unsupported 8-cation-layer ZrO2 (110) slab cleaved from the monoclinic P21/c phase, with 1 × (3 O → 2 N) substitution on each surface per 39 Å² cell by r²SCAN on r²SCAN+rVV10 geometries (remark: not checked against measurements) -> surface energy (mean of both faces, relative to the crystal and free NH3 and H2O at 0 K) 3.52 J/m2, energy relative to the bulk monoclinic (P21/c) phase and free NH3 and H2O at 0 K 1059.7 meV per cation, energy change from the bare film (per 3 O replaced by 2 N, taking up NH3 and giving off H2O, negative if favorable) 4.889 eV, magnitude of the difference between its faces' vacuum levels 0.01 eV
a free-standing (001) film of 8 cation layers cut from tetragonal (P42/nmc) Hf0.5Zr0.5O2, indexed on a 3.6 × 3.6 × 5.2 Å cell, Hf and Zr in alternate planes, bare by LDA on r²SCAN+rVV10 geometries (remark: not checked against measurements) -> surface energy (mean of both faces) 1.71 J/m2, energy relative to the bulk monoclinic (P21/c) phase 426.4 meV per cation, energy of the crystal that it was cut from relative to the bulk monoclinic (P21/c) phase 84.5 meV per cation, magnitude of the difference between its faces' vacuum levels 0.00 eV
self-supporting (010)-cut sheet of orthorhombic HfO2 (polar space group Pmn2_1, No. 31) made up of 5 layers of cations, indexed with a = 3.4 Å, b = 5.1 Å, c = 3.8 Å, no adsorbates by PBEsol on r²SCAN+rVV10 geometries (remark: not checked against measurements) -> surface energy (mean of both faces) 1.53 J/m2, energy relative to the bulk monoclinic (P21/c) phase 607.3 meV per cation, energy of the crystal that it was cut from relative to the bulk monoclinic (P21/c) phase 115.1 meV per cation, magnitude of the difference between its faces' vacuum levels 0.59 eV